Calculated properties

the gas-phase abstraction reaction of RuCl2(CO)3 with SiH3 to give RuCl(CO)3 and SiH3Cl was studied in PW6B95-D3(BJ)//ωB97X-D3(BJ) (remark: the same calculation in ωB97M-V missed its lab check on transition metals' reaction enthalpies), where its enthalpy change from reactants to products at 298 K equals -165.8 kJ/mol. Within RPBE//r2SCAN+rVV10, the reaction FC6H4NH2 → C6H5FN* + H* (by C-H scission) on bare Mo(110) slab (1.12 nm² of surface per supercell) (remark: not checked against measurements) is found to have an adsorbed-product state energy with respect to the isolated reactants of -1.06 eV. A Zn atom (neighbours O at 1.95, 1.96 and 2.06 Å; H at 1.69 Å; nearest metal Zn at 2.74 Å; 1.69 Å from the defect) at an O vacancy holding one H (charge +1; as H on metal; the missing O was bonded to 2 In and 2 Zn; nearest metals Zn at 2.2 Å, In at 2.2 Å, Zn at 2.6 Å, Zn at 2.6 Å and In at 2.7 Å) in a-In–Ga–Zn–O with cation ratio In:Ga:Zn = 5:1:6 was studied in HSE06 on r2SCAN geometries (remark: such values missed their lab check; a learned potential made the glass; the sign means little, as η is near 1), where its ⁶⁷Zn NMR quadrupolar coupling parameter C_Q equals 13.0 MHz and its asymmetry parameter η of the electric field gradient tensor equals 0.86. the reaction Zn(Me-amd)* → Zn* + Me-amd* on Cu(111) (Me-amd: N,N'-dimethylacetamidinate) was studied in r2SCAN+rVV10//rev-vdW-DF2 (remark: this method puts whole depositions too far uphill), where its energy change of the surface reaction, each species adsorbed on its own equals 0.05 eV. Within PBEsol ΔSCF on r2SCAN+rVV10 geometries, an F atom (bonded to Si; one of 2 alike) of intact adsorbed SiF2 on bare Ru(0001) (coverage 0.99 per nm²) (remark: its lab check passed, but had no case like this) is found to have a F 1s binding energy (referenced to the Fermi level, calibrated to one measured line) of 685.10 eV. Within DFT (LDA), tetragonal (P42/nmc) Hf0.5Zr0.5O2 with Sr on 9.38% of the cation sites and compensating vacancies on 4.69% of the O sites (stress-free, one quasi-random Zr15Hf14Sr3O61 cell) (remark: not checked against measurements; the tetragonal cell is distorted, and is tetragonal only on average; nearer to cubic than to tetragonal) is found to have a calculated electronic band gap (counting any defect levels) of 3.78 eV. Within HSE06 (relaxed in HSE06), H_i in a-In-Ga-O (In:Ga = 3:1) (independent structural model 3 with 180 atoms) (remark: a learned potential made the glass; the activation energy is too high, to judge by measurements) is found to have a percolation barrier for migration, referenced to the deepest site, charge +1 of 1.27 eV. Within r2SCAN+rVV10, the reaction HfCl4 → HfCl3* + Cl* at a full inhibitor layer of (dimethylamino)trimethylsilane (bound by SiMe3(NMe2) → SiC3H9* + C2H6N*; 1.3 per nm²) on clean (001) surface of C54-TiSi2 (1.57 nm² of surface per supercell) (remark: the inhibitors move aside, over an unknown barrier; the slab has a lower form) is found to have a TS bond length of the reacting Hf–Cl pair of 3.33 Å, a TS bond length of the reacting Hf–Ti pair of 3.19 Å and a TS bond length of the reacting Cl–Ti pair of 2.44 Å. N_Se in free-standing monolayer GaSe was studied in dielectric-dependent range-separated hybrid r2SCAN (remark: a charge is only barely stable), where its favored charge state with the Fermi energy at the gap centre equals -1 e, its maximum stable defect charge q_max equals 1 e and its minimum stable defect charge q_min equals -1 e. Within transition-state theory on r2SCAN+rVV10, the reaction N-H* + MoCp2H2 → N-MoH2(C5H5)* + CpH (MoCp2H2 = bis(cyclopentadienyl)dihydridomolybdenum) at a full inhibitor layer of acetylacetone (enol) (bound by Hacac + NH2* → C5H7O2* + NH3; 3.4 per nm²), less one molecule per cell, on amorphous Si3N4 with 4.3 NH2 and 4.3 NH per nm² (1.16 nm² cell, gas at 10 Pa) (remark: not checked against measurements; a spectator ligand has slipped on or left its metal; its edge-sharing tetrahedra may be unusually reactive; one patch of a glass that a learned potential made; the slab has a lower form; with estimated vibrations) is found to have an Arrhenius parameter Ea for the rate constant from the adsorbed state at 250 °C of 3.24 eV, a log10 of the attempt frequency for reaction from the adsorbed state in s⁻¹ at 250 °C of 11.5, a log10(k/s⁻¹) from the adsorbed state at 250 °C of -19.7, a log10(k_−1/s⁻¹) for the reverse step at 250 °C of 12.2 and a log10 of the reactive uptake coefficient at 250 °C of -30.6. A missing O atom (VO) in tetragonal hafnium silicate (HfSiO4) (I41/amd) (spin magnetic moments of 1 and 0 μB in charge states -1 and -2, respectively) was studied in HISS + one-dimensional multiphonon theory with HSE06 coupling (remark: one charge is never the lowest (negative U); the spin is unsure; a lower electronic state was found; the repulsion is overstated; such values missed their lab check badly, and real capture can be far faster), where its electron capture cross-section σn at 300 K via direct multiphonon emission, defect charge q = -1 before capture equals 9.7e-19 cm². wz-AlN:Ca,Hf with 16.7% Ca and 16.7% Hf as percentages of all cation sites ((0001) film, biaxial strain ε = +2%, one quasi-random cation arrangement in an Al32Ca8Hf8N48 cell) was studied in DFT (LDA) (remark: not checked against measurements), where its cell parameter a equals 3.343 Å and its unit-cell parameter c equals 4.959 Å. gaseous AlEt2Cl (name: chlorodiethylaluminium) was studied in binary-encounter-Bethe (BEB) theory on Hartree-Fock orbitals with an ωB97M-V threshold (remark: not checked against measurements), where its maximum total electron-impact ionization cross section equals 17.2 Å² and its electron energy at the peak of the ionisation cross section equals 70 eV. O interstitial in amorphous In-Ga-Zn-O (In:Ga:Zn = 3:1:1) (at a site where it rests at charge 0 as a peroxide ion, with O bonded to Zn at 1.96 Å, In at 2.22 Å, In at 2.26 Å, and O bonded to Ga at 2.03 Å, Zn at 2.05 Å, In at 2.59 Å, Fermi level at the conduction band minimum, against ½O2) was studied in DFT-r2SCAN (remark: a learned potential made the glass; not checked against measurements, and a related check on crystals missed; one site in one model), where its defect formation energy E^f[X^q] for q = 0 equals 0.82 eV and its defect formation energy E^f[X^q] for q = -2 equals -0.56 eV. gaseous InEtCl2 (name: dichloro(ethyl)indium) was studied in binary-encounter-Bethe (BEB) theory on Hartree-Fock orbitals with an ωB97M-V threshold (remark: not checked against measurements), where its maximum total electron-impact ionization cross section equals 15.1 Å² and its electron energy at the peak of the ionisation cross section equals 74 eV. Within B2GP-PLYP-D3(BJ)//ωB97X-D3(BJ), gaseous Ni(C2H4)(CO)3 (name: tricarbonyl(ethylene)nickel) (remark: not checked against measurements; the double hybrid and the other functionals disagree) is found to have an ionization energy without geometry relaxation of 9.77 eV and an adiabatic ionisation potential (AIP) of 9.51 eV. A Si atom (bonded to 3 Cl and Si) of intact adsorbed Si2Cl6 on hydroxyl-covered monoclinic HfO2(-111) with OH densities of 2.3 nm⁻² (terminal) and 2.3 nm⁻² (bridging) (adsorption density 0.76 nm⁻²) was studied in HSE06 ΔSCF on r2SCAN+rVV10 geometries (remark: its lab check passed, but had no case like this; partly dissociated, with a bond stretched by over 18%; at best metastable, as a reacted form is lower), where its Si 2p3/2 core-electron binding energy (CEBE) from the adsorbate-free substrate's vacuum level on a scale anchored to one measured line equals 107.24 eV. Within r2SCAN+rVV10, one N2 molecule in amorphous Si-O-C network in which 9% of the atoms are C and none are H (model stoichiometry Si42C10O64) (TS geometry at one supercell's bottleneck, ringed by 9 Si and 9 O atoms and centred 2.44 Å from the nearest atom of the empty host, with a closest N–O contact of 2.56 Å) (remark: the glass is a bond-switching model; for the intact gas, which may also react with the glass) is found to have a highest harmonic frequency of the guest (host atoms fixed) of 2500 cm-1, an ω_harm of the guest (2nd highest mode, fixed host) of 240 cm-1, a harmonic wavenumber ν̃ of the 3rd highest guest mode in a rigid glass matrix of 190 cm-1, a harmonic vibrational frequency of the guest's 4th highest mode with the glass atoms frozen of 170 cm-1 and a harmonic vibrational frequency of the guest's 5th highest mode with the glass atoms frozen of 140 cm-1. Within DFT-HSE06, V_O + N near the interface of a-SiO2 on a-InGaZnO4 (model 2) (at a depth of 1.2 Å in amorphous InGaZnO4 from interface 1) (remark: one site in one model; the glass itself may hold the carrier; this method missed its lab check) is found to have a +1/0 CTL referenced to the VBM of amorphous InGaZnO4 of 2.05 eV. A Zn–Ga defect pair (ZnGa–GaZn) in monoclinic IGZO (InGaZnO4) (P2/m) (Ga and Zn ordered in rows, charge +1, spin 1/2, about C1 symmetry, nucleus: Ga with 5 O at 1.88 to 2.01 Å, 1.95 Å from the atom with the most spin) was studied in r2SCAN on HSE06 geometries (remark: the isotropic part lacks core polarization; in a test radical the isotropic part was over 25% off the all-electron value), where its A_iso(⁶⁹Ga) equals -60.5 MHz and its Ga-69 dipolar hyperfine constant A_dip (A∥ = A_iso + 2A_dip) equals -0.97 MHz. The etch step Cl2(g) → Cl (on 1 O and 1 Zr) + Cl (on 2 Zr) (Cl2 breaking its Cl-Cl bond) on bare m-ZrO2(-111) surface (periodic surface cell, 1.33 nm² in area) was studied in HSE06-D3(BJ)//r2SCAN+rVV10 (remark: not checked against measurements), where its adsorption energy before reaction (negative if bound) equals -0.68 eV and its reaction energy relative to the separated reactants equals -1.47 eV. One He atom in Si27C18O45H54 model of organosilicate glass (SiCOH) with a methyl-to-silicon ratio of 2:3 (at the bottleneck of one simulation cell, centered 1.77 Å from the nearest atom of the unperturbed glass, shortest guest–host contact He···H 2.18 Å) was studied in r2SCAN+rVV10 (remark: the glass is a bond-switching model), where its site-to-site jump distance across the barrier equals 3.2 Å, its net displacement of the most displaced host atom in the barrier-crossing event equals 0.3 Å, its saddle-point energy of that single hop relative to its higher-energy endpoint (lower-precision settings) equals 0.02 eV and its single-hop migration barrier from the deeper site (coarser settings) equals 0.08 eV. Within ωB97X-D3(BJ), the reactant complex of the gas-phase ligand exchange AlH(CH3)2 + AlH(CH3)2 → AlH2(CH3) + Al(CH3)3 (singlet) is found to have an Al–C distance (bond broken in the reaction) of 1.95 Å, a Mayer bond order of the Al–C bond broken in the reaction of 1.11, an Al–H distance (bond broken in the reaction) of 1.74 Å, a Mayer bond order of the Al–H bond broken in the reaction of 0.47, a d(Al–H) for the bond formed by the reaction of 1.74 Å and an Al-H MBO (bond formed on reaction) of 0.47. the reaction SiH2I2* → SiHI2* + H* on Si-terminated CoSi2(111) precovered with 4.0 (Cp) per nm² (slab area 1.49 × 10⁻¹⁴ cm² per cell) was studied in rev-vdW-DF2 (remark: this method missed its lab check on clean surfaces' barriers; the layer rearranges into a higher form than its reference, and a lower one may exist), where its reverse activation energy relative to the separately adsorbed products equals 0.61 eV.